Calculated properties

We ran optPBE-vdW on tetragonal Sn<sub>2</sub>GaCd (P4/mmm, #123) and found that its stiffness matrix element C11 is 47.34 GPa, its stiffness matrix element C12 is 42.58 GPa, its stiffness matrix element C13 is 39.96 GPa, its stiffness matrix element C33 is 42.48 GPa and its stiffness matrix element C44 is 4.08 GPa.
When tetragonal ordered Sn<sub>0.5</sub>Ge<sub>0.5</sub>InN<sub>2</sub> (I-42m, #121) is calculated with HSE06 (remark: doubtful: the cell is unstable against strain in DFT), the stiffness matrix element C11 is 194.1 GPa, the stiffness matrix element C12 is 109.3 GPa, the stiffness matrix element C13 is 118.0 GPa, the stiffness matrix element C33 is 154.3 GPa and the stiffness matrix element C44 is -385.6 GPa.
We ran PET-MAD-S 1.6 (machine-learned potential) on rhombohedral AuCsCl<sub>6</sub> (R-3, #148) and found that its stiffness matrix element C11 is 14.18 GPa, its stiffness matrix element C12 is 6.82 GPa, its stiffness matrix element C13 is 4.01 GPa, its stiffness matrix element C33 is 26.29 GPa and its stiffness matrix element C44 is 0.81 GPa.
When tetragonal BiZnO<sub>2</sub>I (I4mm, #107) is calculated with MACE-MPA-0 (machine-learned potential) (remark: doubtful: the cell is unstable against strain in DFT), the stiffness matrix element C11 is 103.3 GPa, the stiffness matrix element C12 is 46.88 GPa, the stiffness matrix element C13 is -0.37 GPa, the stiffness matrix element C33 is 16.87 GPa and the stiffness matrix element C44 is -20.09 GPa.
When tetragonal BeCaSe<sub>2</sub> (I-42d, #122) is calculated with PET-OMAD-S (machine-learned potential) (remark: doubtful: the cell is unstable against strain in DFT), the stiffness matrix element C11 is 116.9 GPa, the stiffness matrix element C12 is 52.21 GPa, the stiffness matrix element C13 is 35.48 GPa, the stiffness matrix element C33 is 37.45 GPa and the stiffness matrix element C44 is 15.61 GPa.
When rhombohedral cesium nitrate (R32, #155) is calculated with SevenNet-0 (machine-learned potential), the stiffness matrix element C11 is 27.41 GPa, the stiffness matrix element C12 is 14.86 GPa, the stiffness matrix element C13 is 13.32 GPa, the stiffness matrix element C33 is 12.39 GPa and the stiffness matrix element C44 is 3.88 GPa.
We ran PET-OMAD-S (machine-learned potential) on Ag3Au2Zn (P4/mmm) and found that its stiffness matrix element C11 is 104.2 GPa, its stiffness matrix element C12 is 126.9 GPa, its stiffness matrix element C13 is 122.4 GPa, its stiffness matrix element C33 is 157.1 GPa and its stiffness matrix element C44 is 44.54 GPa.
When tetragonal TaNaCs<sub>2</sub>Te<sub>4</sub> (I-42m, #121) is calculated with PET-OMat-S (machine-learned potential), the stiffness matrix element C11 is 22.90 GPa, the stiffness matrix element C12 is 5.45 GPa, the stiffness matrix element C13 is 3.72 GPa, the stiffness matrix element C33 is 25.19 GPa, the stiffness matrix element C44 is 0.67 GPa and the Γ-point frequency of the computational cell's topmost phonon branch is 206.3 cm^-1.
We ran PET-MAD-S 1.6 (machine-learned potential) on hexagonal Zn<sub>5</sub>Ta (P-62m, #189) and found that its stiffness matrix element C11 is 100.1 GPa, its stiffness matrix element C12 is 134.3 GPa, its stiffness matrix element C13 is 70.74 GPa, its stiffness matrix element C33 is 169.7 GPa and its stiffness matrix element C44 is 54.04 GPa.
We ran PET-OMAD-S (machine-learned potential) on cubic Y<sub>2</sub>SrSe<sub>4</sub> (Fd-3m, #227) and found that its stiffness matrix element C11 is 33.91 GPa, its stiffness matrix element C12 is 54.06 GPa and its stiffness matrix element C44 is 22.28 GPa.
When rhombohedral dititanium nitride (R-3m, #166) is calculated with PBEsol (remark: doubtful: the cell is unstable against strain in DFT), the stiffness matrix element C11 is 336.3 GPa, the stiffness matrix element C12 is 112.5 GPa, the stiffness matrix element C13 is 92.54 GPa, the stiffness matrix element C33 is 311.3 GPa and the stiffness matrix element C44 is -4.99 GPa.
When rhombohedral Ti<sub>2</sub>GeO (R-3m, #166) is calculated with PBEsol (remark: doubtful: the cell is unstable against strain in DFT), the stiffness matrix element C11 is 169.1 GPa, the stiffness matrix element C12 is 146.5 GPa, the stiffness matrix element C13 is 162.2 GPa, the stiffness matrix element C33 is 262.3 GPa and the stiffness matrix element C44 is -47.39 GPa.